Simulation summary

At the LDA level, tetragonal Cu<sub>2</sub>AgIr in P4/mmm (at 2.5 gigapascals) (remark: without LO-TO splitting) shows a highest zone-center phonon frequency of 263 cm-1. According to SevenNet-l3i5 (machine-learned potential), monoclinic GaV<sub>3</sub>O<sub>8</sub> in Cm (remark: without LO-TO splitting) has a highest zone-center phonon frequency of 870 cm-1.